Computed values

## fluorite-type NiSi2, +1.5% biaxial strain in the (110) plane
r²SCAN results
volumetric mass density: 4.800 g/cm^3
average nearest-neighbor distance: 2.336 Å
minimum first-shell coordination distance d_min of Si: 2.336 Å
longest Si bond length in the first coordination shell: 2.356 Å
εzz (z normal to the (110) plane): -1.122 %
experiment: unstrained NiSi2 (C1 (CaF2 type), Fm-3m): density 4.84 g/cm³